Computed values

rev-vdW-DF2 run on Ti(CH3)CpCl2 adsorbed on Al-terminated Al3Ti(110) finished: Ti-H bond length within the adsorbate = 2.15 Å, longest Ti-Cl bond length within the adsorbate = 2.45 Å